Computed values

Calculations on a Nb dopant on a Ge site (Nb(Ge)) in zinc-blende GeSi (ordered supercell, defect charge +1, Nb displaced from the lattice site after relaxation, defect density 1e20 cm^-3, excluding scattering by free carriers) with HSE06 (partly with r²SCAN force constants) + T-matrix and Boltzmann transport (remark: the same calculation in r2SCAN missed its lab check on dopants that give free carriers; from a small supercell, whose images affect the defect strongly; the real, disordered material conducts heat much less well) yield a mean rate of pure mass-difference scattering of phonons by defects at 0.5 THz of 0.00075 ns⁻¹, a mean rate of pure mass-difference scattering of phonons by defects at 1 THz of 0.013 ns⁻¹, a mean rate of pure mass-difference scattering of phonons by defects at 1.5 THz of 0.084 ns⁻¹, a mean rate of pure mass-difference scattering of phonons by defects at 2 THz of 0.42 ns⁻¹, a mean rate of pure mass-difference scattering of phonons by defects at 3 THz of 6.7 ns⁻¹ and a mean rate of pure mass-difference scattering of phonons by defects at 4 THz of 5.6 ns⁻¹.
Calculations on an As dopant on an In site (As(In)) in wurtzite InN in No. 186 (+2 charge state, 1 × 10²⁰ defects per cm³, excluding phonon scattering by free carriers) with r²SCAN + T-matrix and Boltzmann transport (remark: this method missed its lab check on dopants that give free carriers) yield a mean rate of pure mass-difference scattering of phonons by defects at 0.5 THz of 0.0024 ns⁻¹, a mean rate of pure mass-difference scattering of phonons by defects at 1 THz of 0.038 ns⁻¹, a mean rate of pure mass-difference scattering of phonons by defects at 1.5 THz of 0.20 ns⁻¹, a mean rate of pure mass-difference scattering of phonons by defects at 2 THz of 0.68 ns⁻¹, a mean rate of pure mass-difference scattering of phonons by defects at 3 THz of 7.6 ns⁻¹ and a mean rate of pure mass-difference scattering of phonons by defects at 4 THz of 17 ns⁻¹.
With PBEsol (partly with r²SCAN force constants) + T-matrix and Boltzmann transport, we obtain for a Co dopant on a B site (Co(B)) in zinc-blende BAs (1 × 10^20 defects per cm^3, each with charge -1 and 3 unpaired electrons, no phonon scattering by free carriers) (remark: the same calculation in r2SCAN missed its lab check on dopants that give free carriers; leaves out scattering by the defect's spin or reorientation; from a small supercell, whose images affect the defect strongly) a mean rate of pure mass-difference scattering of phonons by defects at 1.5 THz of 0.11 ns⁻¹, a mean rate of pure mass-difference scattering of phonons by defects at 2 THz of 0.42 ns⁻¹, a mean rate of pure mass-difference scattering of phonons by defects at 3 THz of 3.6 ns⁻¹, a mean rate of pure mass-difference scattering of phonons by defects at 4 THz of 25 ns⁻¹, a mean rate of pure mass-difference scattering of phonons by defects at 6 THz of 14 ns⁻¹ and a mean rate of pure mass-difference scattering of phonons by defects at 8 THz of 6.4 ns⁻¹.
Calculations on a S dopant on a N site (S(N)) in wurtzite AlN in No. 186 (+1 charge state, 1 × 10²⁰ defects per cm³, excluding phonon scattering by free carriers) with r²SCAN + T-matrix and Boltzmann transport (remark: this method missed its lab check on dopants that give free carriers) yield a mean rate of pure mass-difference scattering of phonons by defects at 2 THz of 0.052 ns⁻¹, a mean rate of pure mass-difference scattering of phonons by defects at 3 THz of 0.28 ns⁻¹, a mean rate of pure mass-difference scattering of phonons by defects at 4 THz of 1.0 ns⁻¹, a mean rate of pure mass-difference scattering of phonons by defects at 6 THz of 8.2 ns⁻¹, a mean rate of pure mass-difference scattering of phonons by defects at 8 THz of 23 ns⁻¹ and a mean rate of pure mass-difference scattering of phonons by defects at 12 THz of 14 ns⁻¹.
With HSE06 (partly with r²SCAN force constants) + T-matrix and Boltzmann transport, we obtain for a Li dopant on a Hf site (Li(Hf)) in monoclinic HfO2 in No. 14 (-3 charge state, 1 × 10²⁰ defects per cm³, excluding phonon scattering by free carriers) (remark: the same calculation in r2SCAN missed its lab check on dopants that give free carriers; the host's anharmonic force constants fit less well than usual; rough, as an atom is too loosely held to be harmonic) a mean rate of pure mass-difference scattering of phonons by defects at 1.5 THz of 0.88 ns⁻¹, a mean rate of pure mass-difference scattering of phonons by defects at 2 THz of 2.6 ns⁻¹, a mean rate of pure mass-difference scattering of phonons by defects at 3 THz of 14 ns⁻¹, a mean rate of pure mass-difference scattering of phonons by defects at 4 THz of 38 ns⁻¹, a mean rate of pure mass-difference scattering of phonons by defects at 6 THz of 53 ns⁻¹ and a mean rate of pure mass-difference scattering of phonons by defects at 8 THz of 17 ns⁻¹.
Calculations on a Cr dopant on a C site (Cr(C)) in 3C-SiC (net charge +1, 3 unpaired e⁻, Cr relaxes off-site to a V-Cr_i-like complex, 1E20 defects/cc, no scattering by free electrons or holes) with HSE06 (partly with r²SCAN force constants) + T-matrix and Boltzmann transport (remark: the same calculation in r2SCAN missed its lab check on dopants that give free carriers; leaves out scattering by the defect's spin or reorientation) yield a mean rate of pure mass-difference scattering of phonons by defects at 2 THz of 0.15 ns⁻¹, a mean rate of pure mass-difference scattering of phonons by defects at 3 THz of 0.88 ns⁻¹, a mean rate of pure mass-difference scattering of phonons by defects at 4 THz of 3.6 ns⁻¹, a mean rate of pure mass-difference scattering of phonons by defects at 6 THz of 44 ns⁻¹, a mean rate of pure mass-difference scattering of phonons by defects at 8 THz of 110 ns⁻¹ and a mean rate of pure mass-difference scattering of phonons by defects at 12 THz of 41 ns⁻¹.
Calculations on Na on B's site in BN in F-43m (charge +1, 3 unpaired electrons, no free-carrier scattering, 1e20 defects/cm³) with r²SCAN + T-matrix and Boltzmann transport (remark: this method missed its lab check on dopants that give free carriers; leaves out scattering by the defect's spin or reorientation) yield a mean rate of pure mass-difference scattering of phonons by defects at 3 THz of 0.022 ns⁻¹, a mean rate of pure mass-difference scattering of phonons by defects at 4 THz of 0.074 ns⁻¹, a mean rate of pure mass-difference scattering of phonons by defects at 6 THz of 0.45 ns⁻¹, a mean rate of pure mass-difference scattering of phonons by defects at 8 THz of 1.9 ns⁻¹, a mean rate of pure mass-difference scattering of phonons by defects at 12 THz of 23 ns⁻¹ and a mean rate of pure mass-difference scattering of phonons by defects at 16 THz of 63 ns⁻¹.
With r²SCAN + T-matrix and Boltzmann transport, we obtain for S on Ge's site in diamond-cubic Ge in Fd-3m (charge +1, 1 unpaired electron, no free-carrier scattering, 1e20 defects/cm³) (remark: this method missed its lab check on dopants that give free carriers; leaves out scattering by the defect's spin or reorientation; sensitive to a small gap between the defect's levels) a mean rate of pure mass-difference scattering of phonons by defects at 0.5 THz of 0.0033 ns⁻¹, a mean rate of pure mass-difference scattering of phonons by defects at 1 THz of 0.056 ns⁻¹, a mean rate of pure mass-difference scattering of phonons by defects at 1.5 THz of 0.34 ns⁻¹, a mean rate of pure mass-difference scattering of phonons by defects at 2 THz of 2.2 ns⁻¹, a mean rate of pure mass-difference scattering of phonons by defects at 3 THz of 13 ns⁻¹ and a mean rate of pure mass-difference scattering of phonons by defects at 4 THz of 13 ns⁻¹.
Calculations on a Li dopant on a Mg site (Li(Mg)) in magnesium oxide MgO in No. 225 (-1 charge state, 1 × 10²⁰ defects per cm³, excluding phonon scattering by free carriers) with r²SCAN + T-matrix and Boltzmann transport (remark: this method missed its lab check on dopants that give free carriers) yield a mean rate of pure mass-difference scattering of phonons by defects at 2 THz of 0.043 ns⁻¹, a mean rate of pure mass-difference scattering of phonons by defects at 3 THz of 0.21 ns⁻¹, a mean rate of pure mass-difference scattering of phonons by defects at 4 THz of 0.66 ns⁻¹, a mean rate of pure mass-difference scattering of phonons by defects at 6 THz of 3.1 ns⁻¹, a mean rate of pure mass-difference scattering of phonons by defects at 8 THz of 11 ns⁻¹ and a mean rate of pure mass-difference scattering of phonons by defects at 12 THz of 18 ns⁻¹.
Calculations on Cr on B's site in zinc-blende BP in F-43m (neutral, 3 unpaired electrons, 1e20 defects/cm³) with PBEsol (partly with r²SCAN force constants) + T-matrix and Boltzmann transport (remark: the same calculation in r2SCAN missed its lab check; leaves out scattering by the defect's spin or reorientation; rough, as its electronic state depends on the k-points; sensitive to a small gap between the defect's levels) yield a mean rate of pure mass-difference scattering of phonons by defects at 1.5 THz of 0.072 ns⁻¹, a mean rate of pure mass-difference scattering of phonons by defects at 2 THz of 0.25 ns⁻¹, a mean rate of pure mass-difference scattering of phonons by defects at 3 THz of 1.7 ns⁻¹, a mean rate of pure mass-difference scattering of phonons by defects at 4 THz of 8.3 ns⁻¹, a mean rate of pure mass-difference scattering of phonons by defects at 6 THz of 130 ns⁻¹ and a mean rate of pure mass-difference scattering of phonons by defects at 8 THz of 69 ns⁻¹.
With r²SCAN + T-matrix and Boltzmann transport, we obtain for Ni on Ga's site in beta-Ga2O3 in C2/m (octahedral Ga site, charge -1, 2 unpaired electrons, no free-carrier scattering, 1e20 defects/cm³) (remark: this method missed its lab check on dopants that give free carriers; leaves out scattering by the defect's spin or reorientation) a mean rate of pure mass-difference scattering of phonons by defects at 1.5 THz of 0.011 ns⁻¹, a mean rate of pure mass-difference scattering of phonons by defects at 2 THz of 0.039 ns⁻¹, a mean rate of pure mass-difference scattering of phonons by defects at 3 THz of 0.20 ns⁻¹, a mean rate of pure mass-difference scattering of phonons by defects at 4 THz of 1.6 ns⁻¹ and a mean rate of pure mass-difference scattering of phonons by defects at 6 THz of 2.8 ns⁻¹.
Calculations on a Ca dopant on an In site (Ca(In)) in zinc-blende InAs in No. 216 (-1 charge state, 1 × 10²⁰ defects per cm³, excluding phonon scattering by free carriers) with PBEsol (partly with r²SCAN force constants) + T-matrix and Boltzmann transport (remark: the same calculation in r2SCAN missed its lab check on dopants that give free carriers; the host's gap nearly or wholly closes in this functional) yield a mean rate of pure mass-difference scattering of phonons by defects at 0.5 THz of 0.031 ns⁻¹, a mean rate of pure mass-difference scattering of phonons by defects at 1 THz of 0.76 ns⁻¹, a mean rate of pure mass-difference scattering of phonons by defects at 1.5 THz of 12 ns⁻¹ and a mean rate of pure mass-difference scattering of phonons by defects at 2 THz of 28 ns⁻¹.
With r²SCAN + T-matrix and Boltzmann transport, we obtain for a Sb dopant on a P site (Sb(P)) in zinc-blende InP in No. 216 (1 × 10²⁰ neutral defects per cubic centimeter) (remark: this method missed its lab check) a mean rate of pure mass-difference scattering of phonons by defects at 0.5 THz of 0.034 ns⁻¹, a mean rate of pure mass-difference scattering of phonons by defects at 1 THz of 0.88 ns⁻¹, a mean rate of pure mass-difference scattering of phonons by defects at 1.5 THz of 14 ns⁻¹, a mean rate of pure mass-difference scattering of phonons by defects at 2 THz of 17 ns⁻¹ and a mean rate of pure mass-difference scattering of phonons by defects at 3 THz of 7.5 ns⁻¹.
Calculations on Fe on Al's site in zinc-blende AlAs in F-43m (neutral, 5 unpaired electrons, 1e20 defects/cm³) with PBEsol (partly with r²SCAN force constants) + T-matrix and Boltzmann transport (remark: the same calculation in r2SCAN missed its lab check; leaves out scattering by the defect's spin or reorientation) yield a mean rate of pure mass-difference scattering of phonons by defects at 0.5 THz of 0.0030 ns⁻¹, a mean rate of pure mass-difference scattering of phonons by defects at 1 THz of 0.060 ns⁻¹, a mean rate of pure mass-difference scattering of phonons by defects at 1.5 THz of 0.47 ns⁻¹, a mean rate of pure mass-difference scattering of phonons by defects at 2 THz of 3.8 ns⁻¹, a mean rate of pure mass-difference scattering of phonons by defects at 3 THz of 9.2 ns⁻¹ and a mean rate of pure mass-difference scattering of phonons by defects at 4 THz of 7.0 ns⁻¹.
With HSE06 (partly with r²SCAN force constants) + T-matrix and Boltzmann transport, we obtain for a boron atom occupying a zinc lattice site in zincite (ZnO) (charge +1, defect conc. 1E20 cm-3, w/o free-carrier scattering) (remark: the same calculation in r2SCAN missed its lab check on dopants that give free carriers; the longest shear waves are probably too slow) a mean rate of pure mass-difference scattering of phonons by defects at 0.5 THz of 0.0074 ns⁻¹ and a mean rate of pure mass-difference scattering of phonons by defects at 1 THz of 0.10 ns⁻¹.
Calculations on H on O's site in ZnInGaO4 in R3m (ordered model, (1 Ga + 3 Zn)-coordinated O site, charge +1, no free-carrier scattering, 1e20 defects/cm³) with PBEsol (partly with r²SCAN force constants) + T-matrix and Boltzmann transport (remark: the same calculation in r2SCAN missed its lab check on dopants that give free carriers; the real, disordered material conducts heat much less well) yield a mean rate of pure mass-difference scattering of phonons by defects at 0.5 THz of 0.00029 ns⁻¹, a mean rate of pure mass-difference scattering of phonons by defects at 1 THz of 0.0045 ns⁻¹, a mean rate of pure mass-difference scattering of phonons by defects at 1.5 THz of 0.022 ns⁻¹, a mean rate of pure mass-difference scattering of phonons by defects at 2 THz of 0.074 ns⁻¹, a mean rate of pure mass-difference scattering of phonons by defects at 3 THz of 0.72 ns⁻¹ and a mean rate of pure mass-difference scattering of phonons by defects at 4 THz of 0.93 ns⁻¹.